According to RPBE//rev-vdW-DF2, CHCHCHC* → CHCHC* + CH* on Co/Si-terminated CoSi(100) has an energy barrier for the surface reaction from the adsorbed initial state of 1.46 eV.

According to RPBE//rev-vdW-DF2, CH2C* dissociation to CHC* + H* on I/Ir(111) with 3.9 I atoms/nm² (1.03 nm² cell) has an energy barrier for the surface reaction from the adsorbed initial state of 1.64 eV, a reverse activation energy relative to the separately adsorbed products of 0.62 eV and a change in transition-state energy from the clean surface, with both energies relative to the gas of 0.63 eV.

At the optB88-vdW//rev-vdW-DF2 level, the loss of one Br atom from adsorbed BBr3 to the Mo(110) surface, leaving BBr2* and Br* (remark: the same calculation in rev-vdW-DF2 missed its lab check; the saddle is mainly another motion than the bond's breaking; a reactant or product has no intact minimum) shows an energy barrier for the surface reaction from the adsorbed initial state of 0.05 eV and an apparent activation energy relative to the gas-phase reactant of -0.84 eV.

According to optB88-vdW//rev-vdW-DF2, the reaction PF2* → PF* + F* on Al/Rh-terminated RhAl(110) (remark: the same calculation in rev-vdW-DF2 missed its lab check; the saddle has no imaginary mode on a rigid slab) has an energy barrier for the surface reaction from the adsorbed initial state of 0.26 eV.

At the optB88-vdW//rev-vdW-DF2 level, the reaction CH3C(CH3)(O)NC(CH3)N* → CH3C(CH3)NC(CH3)N* + O* on Cu(111) (remark: the same calculation in rev-vdW-DF2 missed its lab check) shows an energy barrier for the surface reaction from the adsorbed initial state of 0.72 eV.

According to r²SCAN+rVV10//rev-vdW-DF2, the reaction Al(CH3CH(CH2)CH3)(dmap)* → Al(CH3CH(CH2)CH3)* + dmap* on Al-terminated θ-CuAl2(001) (dmap: 1-dimethylamino-2-propoxide) (remark: the same calculation in rev-vdW-DF2 missed its lab check; DFT didn't follow the whole path) has an energy barrier for the surface reaction from the adsorbed initial state of 1.21 eV.

At the optB88-vdW//rev-vdW-DF2 level, cleavage of fluorine from surface-bound MoF5, with MoF4 and F both staying adsorbed, on tetragonal MoSi2(112) terminated by silicon (remark: the same calculation in rev-vdW-DF2 missed its lab check; further bonds break past the saddle) shows an energy barrier for the surface reaction from the adsorbed initial state of 0.16 eV and an apparent activation energy relative to the gas-phase reactant of -2.71 eV.

According to rev-vdW-DF2, the reaction CH3CH(CH3)OH* → CH3CH(CH2)OH* + H* on Rh(111) precovered with 3.0 PF3 per nm² (1.01 nm² cell) (remark: this method missed its lab check on clean surfaces' barriers) has an energy barrier for the surface reaction from the adsorbed initial state of 0.76 eV and a change in transition-state energy from the clean surface, with both energies relative to the gas of -0.08 eV.

According to rev-vdW-DF2, the loss of one H atom from adsorbed CH3C(CH2)C(CH2)(CH3)O to the Ru(0001) surface, leaving CH3C(CH)C(CH2)(CH3)O* and H* (remark: this method missed its lab check) has an energy barrier for the surface reaction from the adsorbed initial state of 0.41 eV.

At the optB88-vdW//rev-vdW-DF2 level, the reaction HCl* → Cl* + H* on Si-terminated tetragonal WSi2(112) (remark: the same calculation in rev-vdW-DF2 missed its lab check) shows an energy barrier for the surface reaction from the adsorbed initial state of 0.25 eV and an apparent activation energy relative to the gas-phase reactant of -0.05 eV.

At the optB88-vdW//rev-vdW-DF2 level, the reaction SiH2F(a) → SiH2(a) + F(a) on δ-Ni2Si(100), Ni termination, b < a < c axis convention (remark: the same calculation in rev-vdW-DF2 missed its lab check) shows an energy barrier for the surface reaction from the adsorbed initial state of 1.18 eV.

According to r²SCAN+rVV10//rev-vdW-DF2, the dissociation of adsorbed HN(CH3)2 into adsorbed N(CH3)2 and H on Si/Ti-terminated C54 TiSi2(131) (a < b < c setting) (remark: the same calculation in rev-vdW-DF2 missed its lab check) has an energy barrier for the surface reaction from the adsorbed initial state of 1.01 eV and an apparent activation energy relative to the gas-phase reactant of -0.79 eV.

At the RPBE//rev-vdW-DF2 level, the elementary step *Al(N(CH3)2)3Br → *Al(N(CH3)2)3 + *Br over the Al-terminated Al3Ta (110) facet shows an energy barrier for the surface reaction from the adsorbed initial state of 0.43 eV.

According to RPBE//rev-vdW-DF2, CHOH* → CH* + OH* on Ni/Si-terminated NiSi(111) has an energy barrier for the surface reaction from the adsorbed initial state of 0.09 eV.

According to optB88-vdW//rev-vdW-DF2, the surface reaction AlH* ⟶ Al* + H* on the Al/Sc-terminated Al3Sc(111) slab (remark: the same calculation in rev-vdW-DF2 missed its lab check) has an energy barrier for the surface reaction from the adsorbed initial state of 0.36 eV.

According to RPBE//rev-vdW-DF2, the reaction AlCl3F* → AlCl3* + F* on Al-terminated γ-TiAl(110) has an energy barrier for the surface reaction from the adsorbed initial state of 0.23 eV.

At the optB88-vdW//rev-vdW-DF2 level, formation of cyclo[CCCH2CCCHCHCH]* and H* from cyclo[CCCH2CCHCHCHCH]* on the IrAl(110) facet with Al/Ir termination (remark: the same calculation in rev-vdW-DF2 missed its lab check) shows an energy barrier for the surface reaction from the adsorbed initial state of 0.91 eV.

According to rev-vdW-DF2, the decomposition of adsorbed cyclo[C(CH2CH3)(SiI2)CHCHCHCH] to surface-bound ethylcyclopentadienyl and SiI2 on the ruthenium/silicon-terminated (110) face of CsCl-structured RuSi (remark: this method missed its lab check) has an energy barrier for the surface reaction from the adsorbed initial state of 1.09 eV.

According to optB88-vdW//rev-vdW-DF2, the elementary step CNH2* → NH2* + C* on the silicon-terminated (011) surface of IrSi (indexed with b < a < c) (remark: the same calculation in rev-vdW-DF2 missed its lab check) has an energy barrier for the surface reaction from the adsorbed initial state of 1.27 eV.

According to rev-vdW-DF2, the dissociation of adsorbed CH3CH2C to adsorbed CH3CHC and H on Sc/Si-terminated ScSi(010) (unit cell with c < a < b) (remark: this method missed its lab check; the program warned about an electronic state) has an energy barrier for the surface reaction from the adsorbed initial state of 0.69 eV.

At the r²SCAN+rVV10//rev-vdW-DF2 level, NH2NH(ads) → NHNH(ads) + H(ads) on ε-TaN(10-11) (N termination) (remark: the same calculation in rev-vdW-DF2 missed its lab check) shows an energy barrier for the surface reaction from the adsorbed initial state of 0.53 eV.

According to optB88-vdW//rev-vdW-DF2, the reaction Si2* → 2 Si* on Si-terminated TaSi2(10-12) (remark: the same calculation in rev-vdW-DF2 missed its lab check; the surface itself rearranges; the saddle has no imaginary mode on a rigid slab) has an energy barrier for the surface reaction from the adsorbed initial state of 0.73 eV.

According to RPBE//rev-vdW-DF2, the surface reaction Mo(NH2)(CO)2(ads) → Mo(CO)2(ads) + NH2(ads) on Mo/N-terminated β-Mo2N(001) (remark: the surface itself rearranges) has an energy barrier for the surface reaction from the adsorbed initial state of 1.68 eV.

According to optB88-vdW//rev-vdW-DF2, the reaction CH3CCH* → CH3CC* + H* on Si-terminated Mo5Si3(110) (remark: the same calculation in rev-vdW-DF2 missed its lab check) has an energy barrier for the surface reaction from the adsorbed initial state of 1.58 eV and an apparent activation energy relative to the gas-phase reactant of -1.02 eV.